When In3Al3N5P (P3m1) (+0.8% biaxial strain in the (0001) plane) is calculated with r2SCAN meta-GGA, the volume per atom is 14.3 Å^3/atom.